Simulation summary

[a mean-field microkinetic model on RPBE//rev-vdW-DF2 (worse than guessing on published processes)] thermal ALD of Mo on Mo(110) from Mo(CH2CHCHCH2)3, then (CH3)2NNH2, doses: 10 Pa for 2 s then 100 Pa for 10 s, with 5 s purges (remark: this model missed its lab check; the precursor already loosens a ligand as it lands; the model has no sink for the precursor's carbon, so any that stays limits growth; no growth of Mo, with solid C favoured; that may be false, as this functional puts deposition too far uphill): net growth per cycle of molybdenum at a deposition temperature of 200 °C = 0.00 atoms/nm², net growth per cycle of molybdenum at a deposition temperature of 300 °C = 0.00 atoms/nm², net growth per cycle of molybdenum at a deposition temperature of 400 °C = 0.00 atoms/nm²